Computed values

With DFT-r2SCAN, we obtain for KLiMgTe2 [Cm] a highest zone-center phonon frequency of the computed cell of 344.1 cm-1. With DFT-HSE06, we obtain for Cs2Rb6Te3Se [Fmm2] a highest zone-center phonon frequency of the computed cell of 90.47 cm-1 and a CsRb3Te2–CsRb3Se2 mixing energy (P-4m2 endmembers as reference) of 4.397 meV atom⁻¹. Calculations on Y2AlN3 [Immm] with DFT-PBEsol yield a highest zone-center phonon frequency of the computed cell of 623.7 cm-1. With DFT-HSE06, we obtain for LiCu2VS3Se [Cm] a highest zone-center phonon frequency of the computed cell of 485.6 cm-1 and a Cu3VS3Se–Li3VS3Se mixing energy (R3m endmembers as reference) of -3.955 meV atom⁻¹. With DFT-PBEsol, we obtain for MnPtF6 [R-3] (+1% [11-20] uniaxial strain) a highest zone-center phonon frequency of the computed cell of 545.6 cm-1, a maximum site-projected spin moment of 3.910 μB, a strain energy of 0.116 meV atom⁻¹ and a σ_uniaxial (tensile > 0) of 0.257 GPa. With PET-OMAD-S (machine-learned potential), we obtain for Ba4CuAu3 [P-6m2] a highest zone-center phonon frequency of the computed cell of 131.9 cm-1 and a BaCu–BaAu mixing energy (P63/mmc endmembers as reference) of -9.325 meV atom⁻¹. With PET-OMat-S (machine-learned potential), we obtain for Nb2CoIr3 [C2/m] a highest zone-center phonon frequency of the computed cell of 333.6 cm-1. Calculations on CdSe [P42/mnm] with DFT-r2SCAN yield a highest zone-center phonon frequency of the computed cell of 191.5 cm-1. With DFT-r2SCAN, we obtain for K6Au4BrCl [I4/mmm] a highest zone-center phonon frequency of the computed cell of 152.4 cm-1. Calculations on Sc2SeSCl2 [Pmm2] with HSE06+D3 yield a highest zone-center phonon frequency of the computed cell of 339.7 cm-1 and a ScSCl–ScSeCl mixing energy (Pmmn endmembers as reference) of 10.15 meV atom⁻¹. With DFT-PBEsol, we obtain for SiGe2 [Cm] a highest zone-center phonon frequency of the computed cell of 400.9 cm-1. With DFT-PBEsol, we obtain for K6OTe2 [Fm-3m] a highest zone-center phonon frequency of the computed cell of 330.8 cm-1. Calculations on ScGe2SbSe2S3 [Cm] with PET-OMat-S (machine-learned potential) yield a highest zone-center phonon frequency of the computed cell of 288.3 cm-1. With DFT-r2SCAN, we obtain for Cs2FeGeTe4 [I-42m] (remark: doubtful) a highest zone-center phonon frequency of the computed cell of 232.5 cm-1. With rVV10, we obtain for 1T-HfSe2 [P-3m1] a highest zone-center phonon frequency of the computed cell of 206.3 cm-1. Calculations on K4SeSO6 [P3m1] with DFT-r2SCAN yield a highest zone-center phonon frequency of the computed cell of 963.4 cm-1.